Calculated properties

Task: estimate the HSE result for an interstitial H atom in o-hafnia (No. 29) (in the lowest form on its migration path) (remark: a rival form or path lies close; not checked against measurements).
Answer: algebraically smallest eigenvalue of Pij, the elastic dipole tensor, in the +1 charge state with EF at the valence-band edge (positive if the crystal expands) -1.8 eV, elastic dipole tensor, middle principal component, q = +1, EF at VBM, positive if the defect expands the lattice 3.5 eV and elastic dipole tensor, max. principal value (q = +1, EF at VBM, > 0 for expansion) 5.3 eV

Q: What does RPBE on rescaled rev-vdW-DF2 geometries give for Sn substituting for one Al atom at a depth of 5.5 Å in Al-terminated γ-TiAl(110) (indices of the four-atom cell) (remark: the same calculation in rev-vdW-DF2 missed its lab check on pure metals)?
A: The substitutional defect formation energy with chemical potentials from solid α-Sn and solid Al is 0.41 eV.

Q: What does r2SCAN+rVV10//rev-vdW-DF2 give for CO2* → CO* + O* on Al/Co-terminated CoAl(110) (remark: not checked against measurements; the slab's lower magnetic state isn't used)?
A: The ΔE_rxn (species adsorbed separately) is -1.60 eV.

Task: estimate the HSE06 on r2SCAN geometries result for a Zn atom (bonded to 4 O; to 5 O without the defect; 3.66 Å from the defect) at interstitial H (charge +1; as a hydroxyl; nearest metals Zn at 2.2 Å, Zn at 2.5 Å, In at 2.6 Å, In at 2.7 Å and Ga at 2.9 Å) in amorphous mixed oxide of indium, gallium and zinc in the atomic proportions 5:1:6 (remark: such values missed their lab check; a learned potential made the glass).
Answer: ⁶⁷Zn NQCC (C_Q) 22.7 MHz

Task: estimate the LAK on r2SCAN geometries result for an In atom (bonded to 5 O; 2.68 Å from the defect) at interstitial H (charge +1; as a hydroxyl; nearest metals Zn at 2.4 Å, Zn at 2.4 Å, In at 2.7 Å, In at 2.7 Å and In at 2.7 Å) in reduced-density amorphous InGaZnO4 (ρ = 5.24 g cm⁻³) (remark: such values missed their lab check, which had only other elements; a learned potential made the glass).
Answer: C_Q(¹¹⁵In) 400 MHz

Q: What does rev-vdW-DF2 give for the band of the rock of CH3 bonded to N (mixed with the Hf-N stretch of N bonded to two C and Hf; the 4th highest in wavenumber of 4 such; one mode per cell) at the reacting site after the step N-H* + HfCp(NMe2)3 → N-Hf(C5H5)(NMe2)2* + HNMe2 on β-Si3N4(0001) (NH2: 6.0 nm⁻², NH: 6.0 nm⁻²) (1.5 nm² cell) (remark: such values missed their lab check in r2SCAN+rVV10; the product may have lower forms; less sure, as it couples to atoms that were held)?
A: The harmonic wavenumber is 527 cm⁻¹.

Task: estimate the RPBE//rev-vdW-DF2 result for the elementary step HCHO* + * → HCO* + H* on Ru(10-11).
Answer: transition-state energy relative to the adsorbed reactant 0.13 eV and TS energy vs. gas-phase reactant -0.91 eV

Task: estimate the HISS result for an O vacancy with added H near the interface of amorphous SiO2 on amorphous InGaZnO4 (model 2) (0.4 Å into the amorphous SiO2 from interface 1) (remark: one site in one model; the passivant doesn't stay bonded at the defect; includes a wider rearrangement of the stack; an unsure charge correction; its depth differs with its charge; the same calculation in HSE06 missed its lab check).
Answer: thermodynamic charge-state transition energy (+3/+1) measured from the valence band top of amorphous InGaZnO4 2.48 eV

Q: What does B2GP-PLYP-D3(BJ)//ωB97X-D3(BJ) give for the gas-phase dissociative ionization e⁻ + TaH2F → TaHF + H⁺ + 2 e⁻ (remark: not checked against measurements; a ground state's spin is unsure)?
A: The minimum energy thermochemically required for the reaction at 0 K is 16.85 eV.

Q: What does r2SCAN+rVV10 give for a shorted capacitor of tetragonal (P4mm) BaTiO3 (001) between Pt(001) electrodes (25 cation planes thick, ending in TiO2, fcc Pt strained to fit the film, abrupt single-domain model, planes counted from the interface that the polarization points away from) (remark: not checked against measurements)?
A: The out-of-plane polar cation–anion displacement in cation layer 13 is 0.12 Å, the out-of-plane polar cation–anion displacement in cation layer 14 is 0.10 Å, the out-of-plane polar cation–anion displacement in cation layer 15 is 0.12 Å, the out-of-plane polar cation–anion displacement in cation layer 16 is 0.10 Å, the out-of-plane polar cation–anion displacement in cation layer 17 is 0.12 Å and the out-of-plane polar cation–anion displacement in cation layer 18 is 0.10 Å.

Task: estimate the PBE0-D3(BJ)//ωB97X-D3(BJ) result for the gas-phase ion-pair formation e⁻ + ZnCl(dmae) → Zn(dmae)⁺ + Cl⁻ + e⁻ (dmae: 2-dimethylaminoethoxo) (remark: not checked against measurements).
Answer: minimum energy thermochemically required for the reaction at 0 K 7.73 eV

Task: estimate the r2SCAN+rVV10 result for the ligand transfer F* + Sn(acac)2 → acac* + SnF(acac), which hands acac to a top Al atom (originally bonded to 5 F) on α-AlF3(11-20) (1.39 nm² cell) (remark: this method missed its lab check on barriers; a higher saddle may lie on the way; a lower path may exist; the saddle may be that of another motion).
Answer: activation energy Ea, referenced to the adsorbed state 1.17 eV, transition-state energy relative to the separated reactants -1.41 eV and backward barrier from an intermediate 1.19 eV